WSi2 in I4/mmm, tetragonal, migration of the copper interstitial by RPBE on r2SCAN geometries (remark: not checked against measurements; may not be converged with the cell's size) => E_sol of Cu at the highest saddle point (μ_Cu = E_bulk) 6.41 eV
Fe in Im-3m, cubic, migration of the carbon interstitial, FM order, CH4/H2 atmosphere with 1 bar of each gas, extrapolated from the dilute limit with compound formation suppressed by RPBE + harmonic transition-state theory (remark: this method missed its lab check on diffusivities; beyond the dilute limit, so only a formal value) => log10 P (permeability in atoms/m/s, T = 800 °C) 16.5
HfSiO4 in I41/amd, tetragonal, hafnium vacancy, spin-1/2 center with charge -3, near-Cs symmetry by DFT-HSE06 (remark: this charge is never the stable one) => combined contribution of all hafnium atoms to the net spin magnetisation -0.01 electrons, combined contribution of all oxygen atoms to the net spin magnetisation 1.01 electrons, combined contribution of all silicon atoms to the net spin magnetisation -0.01 electrons
α-quartz SiO2, oxygen vacancy neighboring an arsenic-for-silicon substitution, spin-polarized, total moment 1 μB at charge state +2 and 0 μB at charge state +1, not the lowest-energy structure but a metastable one at charge state +1 by DFT-HSE06 (remark: it has rearranged away from the named sites; an unsure charge correction; such barriers missed their lab check, and real ones can be far lower) => classical barrier for hole capture at charge state +1 (configuration-coordinate diagram) 0.00 eV, Marcus-theory energy barrier to hole capture, initial charge +1 0.01 eV
gas-phase reaction e + IrH2F2 → IrHF2 + H⁺ + 2e by PBE0-D3(BJ)//ωB97X-D3(BJ) (remark: not checked against measurements) => 0 K thermochemical threshold energy 16.13 eV
free-standing (011) slab of monoclinic (P21/c) Hf0.5Zr0.5O2 with 8 cation layers, layer-by-layer Hf/Zr alternation, 3 O-to-NH substitution(s) per surface in a 38 Å² cell by r2SCAN+rVV10 (remark: the same calculation in HSE06 missed its lab check; sensitive to the arrangement of H; the k-mesh can miss a band edge) => bulk-referenced IP of the surface with the higher vacuum energy 5.65 eV, depth of the bulk valence band maximum below the lower of the two surface vacuum levels 5.62 eV
gas-phase dissociative electron attachment e⁻ + SnMe3Cl → SnMe3⁻ + Cl by PBE0-D3(BJ)//ωB97X-D3(BJ) (remark: not checked against measurements) => 0 K thermochemical threshold energy 2.76 eV
bond scission of adsorbed Pt(CH3)2 that gives Pt(CH2)(CH3)* and H* on platinum (111) by harmonic transition-state theory on optB88-vdW//rev-vdW-DF2 (remark: the same calculation in rev-vdW-DF2 missed its lab check on barriers; a stray imaginary mode, so a lower structure may lie near) => decadic logarithm of the forward rate coefficient in s⁻¹ at 200 °C 6.3, decadic logarithm of the forward rate coefficient in s⁻¹ at 300 °C 7.4, decadic logarithm of the forward rate coefficient in s⁻¹ at 400 °C 8.1, base-10 logarithm of the per-site reverse rate constant in s⁻¹ at 300 °C and unit coverages 5.7
reaction of adsorbed cyclo[C(CHCH3)CHCH(O)CHCHCH] with adsorbed O to adsorbed cyclo[C(CHCH2)CHCH(O)CHCHCH] and OH on Mo(111) by RPBE//rev-vdW-DF2 => activation energy relative to the separately adsorbed reactants 0.80 eV
InGaZnO4 (amorphous, low density, 5.24 g/cm³), O atom (bonded to 2 In and 2 Zn at 1.92 to 2.16 Å), sample 2, generated by quenching, no defect introduced by LAK on r2SCAN geometries (remark: such values missed their lab check; a learned potential made the glass) => ¹⁷O quadrupolar coupling constant C_Q 1.96 MHz
chlorinated monoclinic HfO2(-111), with 9.2 Cl per nm², reaction Hf(PEt3)* + PEt3(g) → Hf(PEt3)2* at a top Hf atom (originally bonded to 4 O and 3 Cl), 1.31 nm² cell by rev-vdW-DF2//r2SCAN+rVV10 (remark: not checked against measurements; a state may be metastable; crowded by its periodic images; includes the strain of a crowded layer; may include a rearrangement of the surface) => reaction energy of the ligand's uptake -1.18 eV
gaseous TiCl(NMe2)⁺, doublet, cation of: chloro(dimethylamido)titanium by ωB97X-D3(BJ) => charge on the Ti atom from Hirshfeld population analysis (HPA) 0.87 e, charge on the Cl atom from Hirshfeld population analysis (HPA) -0.11 e, Hirshfeld partial charge of the N(CH3)2 ligand 0.24 e, Hirshfeld N_α − N_β for the Ti atom 1.03, Hirshfeld N_α − N_β for the Cl atom 0.01, Hirshfeld spin density on the NMe2 ligand -0.04
reaction CH3C(CH)CHC(CH)CH3* + O* → CH3C(C)CHC(CH)CH3* + OH* on the Ru(10-15) surface by rev-vdW-DF2 => r(C···H) of the scissile bond in the transition structure 1.33 Å, r(H···O) of the newly forming bond in the transition structure 1.35 Å, ν_imag of the transition state (magnitude, slab frozen) 1379 cm^-1, total net Bader charge of the adsorbed species in the TS geometry -1.52 e, zero-point energy correction to the forward activation energy -0.19 eV
neutral Si–N hydrolysis of Si(NHSiH3)2(OH)-NHSiH3 (Si3N4 cluster model) in water, pure water, 3 explicit water molecules added, direct reaction, no adduct formed by PBE0-D3(BJ)/SMD//B3LYP-D4 (remark: this method missed its lab check; ωB97M-V's Si-N barriers are far below those from measured etch rates) => Δ‡G at 25 °C (greatest increase from the reactants or any preceding local minimum) 100.4 kJ mol⁻¹, log10 of the Eyring rate constant per bond (s⁻¹) in pure water at 25 °C -4.8
hydroxylated m-ZrO2(-111) with 4.5 bridging OH/nm², reaction O-H* + Ru(EtCp)2 → O-Ru(EtCp)* + EtCpH (Ru(EtCp)2 = bis(ethylcyclopentadienyl)ruthenium) at a full inhibitor layer of aniline (bound by aniline + OH* → C6H6N* + H2O; 2.3 per nm²), less one molecule per cell,, supercell area of 1.33 nm² by ωB97M-V//r2SCAN+rVV10 (remark: not checked against measurements; an unconfirmed saddle) => E_TS relative to the separated reactants 1.55 eV, surface reaction barrier starting from the adsorbed state 2.92 eV, TS energy on the inhibited surface relative to that on the uninhibited surface, each at its best site 0.54 eV
gaseous InH3(PMe3), name: trihydrido(trimethylphosphine)indium by binary-encounter-Bethe (BEB) theory on Hartree-Fock orbitals with an ωB97M-V threshold (remark: not checked against measurements) => electron-impact ionisation rate coefficient for Maxwellian electrons at kT = 2 eV 6.7e-16 m³/s, electron-impact ionisation rate coefficient for Maxwellian electrons at kT = 3 eV 4.6e-15 m³/s, electron-impact ionisation rate coefficient for Maxwellian electrons at kT = 5 eV 2.7e-14 m³/s, electron-impact ionisation rate coefficient for Maxwellian electrons at kT = 10 eV 1.3e-13 m³/s
wurtzite AlN in P63mc, Pb on Al's site, charge -1 by HSE06 (partly with r2SCAN force constants) + T-matrix (remark: not checked against measurements; the defect's scattering is probably a little low; a weak resonance can come from the cell's size) => phonon-scattering resonance frequency f_res 2.2 THz
heavily doped InP (F-43m) with 3.7% substitution of P by Si ([Si] = 7.3×10²⁰ cm⁻³), non-SOC calculation, ordered array of charge-neutral dopants, undoped r2SCAN+rVV10 cell parameters by TASK on r2SCAN geometries (remark: not checked against measurements) => number of delocalised holes introduced per dopant 1
V_N near the SiO2/GaN interface on the polar faces of GaN, in GaN, 1.3 Å from interface 1 (GaN (0001), Ga face, against SiO2), 4 Ga neighbours by DFT-r2SCAN (remark: one site in one model; the defect moves or rebonds away from this site; includes a wider rearrangement of the stack; not converged with the cell's size; the same calculation in HSE06 missed its lab check) => effective U for charge state +2 -0.47 eV, effective U for charge state +1 1.12 eV
an adlayer of EtCp on Ni/Si-terminated NiSi(111), 1.16 nm² cell by rev-vdW-DF2 => Φ(θ = 3.5 nm⁻²) 3.81 eV, mean Bader partial charge summed over each adsorbate, at 3.5 adsorbates per square nanometer -1.18 e, Φ(θ = 4.3 nm⁻²) 3.74 eV, mean Bader partial charge summed over each adsorbate, at 4.3 adsorbates per square nanometer -1.02 e
Cu(111) (clean surface), reaction Hf(MeCp)2Me(OMe) → Hf(MeCp)2(OMe)* + Me* (Hf(MeCp)2Me(OMe) = methoxo(methyl)bis(methylcyclopentadienyl)hafnium) at a full inhibitor layer of 3-hexyne (bound by hexyne → C6H9* + ½ H2; 2.7 per nm²), supercell area of 1.48 nm² by rev-vdW-DF2//r2SCAN+rVV10 (remark: not checked against measurements; an unconfirmed saddle; the inhibitors move aside, over an unknown barrier) => E_TS relative to the separated reactants 2.19 eV, surface reaction barrier starting from the adsorbed state 2.81 eV, TS energy on the inhibited surface relative to that on the uninhibited surface, each at its best site 2.48 eV
zinc-blende InP in F-43m, Ru on In's site by r2SCAN+rVV10 => Ru–P nearest-neighbour bond length for charge +1 2.29 Å, displacement of Ru from the lattice site in charge state +1 0.04 Å, Ru–P nearest-neighbour bond length for charge 0 2.29 Å, displacement of Ru from the lattice site in charge state 0 0.04 Å
interstitial F in amorphous In-Ga-Zn-O with an In:Ga:Zn atomic ratio of 10:1:1, charge state -1, fluoride ion, F–In bond lengths 2.26 and 2.31 Å by DFT-r2SCAN (remark: a learned potential made the glass) => largest harmonic vibrational wavenumber with only the defect atoms free to move 270 cm^-1, Bader partial charge on that fluorine -0.82 e
H_i at the Si3N4/GaN interface for both polarities of GaN, 5.4 Å into the GaN from interface 2, the N face, (000-1), of GaN against Si3N4, bonded to 1 Ga + 1 N at charge +1, bonded to 3 Ga at charge -1 by DFT-HSE06 (remark: one site in one model; one charge is only metastable; the H stays a proton, with its electrons on the stack's own atoms; this method missed its lab check) => E_T,vert(0→+1) − E_V(GaN) 2.46 eV, Franck-Condon relaxation energy in charge state +1 after the vertical transition from 0 0.98 eV, total mass-weighted displacement, +1/0 2.7 amu^½ Å
bare C54-TiSi2(001), C atom (bonded to 3 H and N; one of 6 alike) of intact adsorbed HfCp(NMe2)3, coverage 0.64 per nm² by PBEsol ΔSCF on r2SCAN+rVV10 geometries (remark: its lab check passed, but had no case like this; the thin slab distorts; the surface is metastable, as it has a lower form; partly dissociated, with a bond stretched by over 18%; the hole is probably overscreened in this small cell; a charge-transfer final state, so the main line may lie higher) => BE(C 1s) relative to the Fermi edge with single-line experimental calibration 285.98 eV
gas-phase abstraction Ru(EtCp)(dmpd) + H → Ru(cyclo[C(CH2CH2)CHCHCHCH])(dmpd) + H2, dmpd: 2,4-dimethylpentadienyl by r2SCAN-D4//ωB97X-D3(BJ) (remark: the same calculation in ωB97M-V missed its lab check on transition metals' reaction enthalpies) => enthalpy change of the reaction at 298 K 25.2 kJ mol⁻¹
amorphous In-Ga-Zn-O (In:Ga:Zn = 3:1:1), O atom (bonded to 2 In, 1 Ga and 1 Zn; 3.64 Å from the defect) at an O vacancy (charge +2; the missing O was bonded to 2 In, 1 Ga and 1 Zn; nearest metals Zn at 2.1 Å, In at 2.5 Å, In at 2.5 Å, Ga at 2.7 Å and In at 3.5 Å) by DFT-r2SCAN (remark: not checked against measurements; a learned potential made the glass; includes a lasting rearrangement of the glass; without the cell's charged background, about 0.2 eV higher per unit of positive charge; with the core hole its sign may differ) => initial-state contribution to the O 1s binding energy shift from the average over O atoms in the defect-free film 0.30 eV, initial-state ΔBE(O 1s) vs. the same atom without the defect 0.08 eV
gaseous ZnCl(acac), name: (acetylacetonato)chlorozinc by B2GP-PLYP-D3(BJ)//ωB97X-D3(BJ) (remark: not checked against measurements) => ionisation energy (vertical) 9.28 eV, adiabatic IP 8.82 eV, vertical electron affinity 0.15 eV, electron affinity (adiabatic) 0.52 eV, vertical detachment energy (VDE) of the anion 0.81 eV
a-AlF3, reaction AlI3* → Al vacancy + AlI3(g) at a top Al atom (originally bonded to 5 F), cell area 1.39 nm² by RPBE//r2SCAN+rVV10 (remark: not checked against measurements; a state may be metastable; one site of one small amorphous model) => energy change on desorption of the etch product 0.89 eV
C-type Y2O3, phosphorus at an interstitial site by DFT-r2SCAN => P–O nearest-neighbour bond length for charge +5 1.54 Å, P–O nearest-neighbour bond length for charge +3 1.61 Å, P–O nearest-neighbour bond length for charge +1 1.66 Å, P–O nearest-neighbour bond length for charge -1 1.69 Å, P–Y nearest-neighbour bond length for charge -3 2.47 Å
O vacancy near an interface of the HfO2/SiO2/Si(001) stack, 0.5 Å into the amorphous SiO2 from interface 2, the first interface of SiO2 with HfO2, at a site bonded to 2 Hf + 1 Si, Fermi level at the VBM of Si, against O2 molecules by DFT-r2SCAN (remark: one site in one model; a nearby site is lower; a lower state of another sort isn't counted; not checked against measurements) => ΔH_f (q = +1) 5.75 eV
gaseous InH2Et, name: ethyldihydridoindium by r2SCAN-D4//ωB97X-D3(BJ) (remark: not checked against measurements) => ionisation energy (vertical) 8.95 eV, adiabatic IP 7.95 eV, vertical electron affinity 0.28 eV, electron affinity (adiabatic) 0.57 eV, vertical detachment energy (VDE) of the anion 1.18 eV